Simulation summary

With SOGGA, we obtain for Zr4FeN2 (zirconium iron nitride) (Cmcm) (spins ferromagnetic) a calculated band gap of 0.00 eV.